Calculated properties

Ga<sub>4</sub>PAsBiSb in Pm was studied in LDA (remark: doubtful: it includes the strain energy of another functional's geometry), where its enthalpy of formation equals -0.13 eV atom⁻¹. Within SCAN, Pb2LaTaO6 in C2/m (remark: doubtful: it includes the strain energy of another functional's geometry) is found to have an enthalpy of formation of -2.53 eV atom⁻¹. Within MACE-MPA-0 (machine-learned potential), CsHgAs3O6 in R3 is found to have an enthalpy of formation of -1.27 eV atom⁻¹. W4Mo3 in R-3m was studied in SevenNet-0 (machine-learned potential), where its enthalpy of formation equals -0.03 eV atom⁻¹. TiMnCo<sub>4</sub>Si<sub>2</sub> in P4/nmm was studied in r²SCAN (remark: doubtful: it includes the strain energy of another functional's geometry), where its enthalpy of formation equals -0.61 eV atom⁻¹. Zr3Mn2Cu in Cmmm was studied in PBEsol, where its enthalpy of formation equals -0.09 eV atom⁻¹. Within optB88-vdW, HfZrTiSnS8 in P2/m (remark: doubtful: it includes the strain energy of another functional's geometry) is found to have an enthalpy of formation of -1.44 eV atom⁻¹. BaPb2Sc4O9 in R-3m was studied in r²SCAN, where its enthalpy of formation equals -3.07 eV atom⁻¹. Within SevenNet-0 (machine-learned potential), Y<sub>2</sub>CF<sub>2</sub> in P-3m1 is found to have an enthalpy of formation of -2.45 eV atom⁻¹. Within r²SCAN, MgGa<sub>2</sub>O<sub>4</sub> in R3m is found to have an enthalpy of formation of -2.40 eV atom⁻¹. Ni2Ge in P-62m was studied in LDA, where its enthalpy of formation equals -0.36 eV atom⁻¹. Measurements on Ni2Ge (Pnma) find a formation enthalpy of -111 kJ/mol. Mo2RhCo in P4/mmm was studied in r²SCAN, where its enthalpy of formation equals 0.01 eV atom⁻¹. Within PBEsol, Hf2Cu2SnSiAs2 in P-4m2 is found to have an enthalpy of formation of -0.48 eV atom⁻¹. Y2Ni3InGe4 in P-4m2 was studied in r2SCAN+rVV10, where its enthalpy of formation equals -0.64 eV atom⁻¹. Within vdW-DF, SrSnP<sub>2</sub>O<sub>8</sub> in C2/m (remark: doubtful: it includes the strain energy of another functional's geometry) is found to have an enthalpy of formation of -2.26 eV atom⁻¹. Within PBEsol+D3(BJ), Ca<sub>2</sub>HgO<sub>3</sub> in P-3m1 is found to have an enthalpy of formation of -2.43 eV atom⁻¹. Within r²SCAN, CeSn in Pm-3m is found to have an enthalpy of formation of -0.63 eV atom⁻¹. C<sub>4</sub>H<sub>7</sub>I<sub>2</sub>NO<sub>2</sub> in Cc was studied in PBEsol, where its enthalpy of formation equals -0.40 eV atom⁻¹. CuZrP<sub>2</sub> in P4/nmm was studied in MS-B86bl, where its enthalpy of formation equals -0.78 eV atom⁻¹. ScPt<sub>6</sub>Cd in P4/mmm was studied in r2SCAN+SOC, where its enthalpy of formation equals -0.66 eV atom⁻¹. Within r²SCAN, monoclinic Cs2RbTaS2Se2 in No. 3 is found to have an enthalpy of formation of -1.43 eV atom⁻¹. Within N12, CoPtSn8 in C222 (remark: doubtful: it includes the strain energy of another functional's geometry) is found to have an enthalpy of formation of -0.30 eV atom⁻¹. Within SevenNet-l3i5+D3(BJ) (machine-learned potential), Mg2SiO4 in P-3m1 is found to have an enthalpy of formation of -2.84 eV atom⁻¹. Measurements on Mg2SiO4 (Pnma) find a formation enthalpy of -3.2189 eV/atom (298 K). BaFeSO<sub>6</sub> in P312 was studied in mBEEF, where its enthalpy of formation equals -1.81 eV atom⁻¹.